Calculated properties

Ba<sub>2</sub>La<sub>2</sub>Mg<sub>2</sub>TiWO<sub>12</sub> [P-3m1, No. 164]
functional: DFT-r2SCAN
average net Bader charge per Ba atom: 1.59 e
average net Bader charge per La atom: 2.18 e
average net Bader charge per Mg atom: 1.76 e
average net Bader charge per Ti atom: 2.33 e
average net Bader charge per W atom: 3.11 e
average net Bader charge per O atom: -1.37 e